First-principles data

amorphous 10:1:1 indium-gallium-zinc oxide, O atom (bonded to 2 In and 1 Ga; 3.20 Å from the defect) at an O vacancy (charge 0; the missing O was bonded to 2 In and 1 Ga; nearest metals Ga at 1.8 Å, In at 2.1 Å, In at 2.6 Å, In at 3.1 Å and In at 3.2 Å) by LAK on r2SCAN geometries (remark: such values missed their lab check; a learned potential made the glass; it may ionize in a larger cell) → electric quadrupole coupling constant C_Q of the O-17 nucleus 4.47 MHz